Crystal, Case, Theory, Remark, Minimum Ru–Ru bond length [Å], Maximum bond distance r_max(Ru–Ru) [Å], Ru–C bond length to the adsorbate [Å]
"Ru(0001), with a quarter layer of O in hcp hollows (2×2)", "surface Ru atom (bonded to 9 Ru, and to C of the adsorbate; 1.2 Å below the adsorbate-free surface's top heavy atom) beside intact adsorbed thiophene, coverage 0.99 per nm²", r2SCAN+rVV10, "partly dissociated, with a bond stretched by over 18%; a bond of the surface opens", 2.59, 2.77, 2.16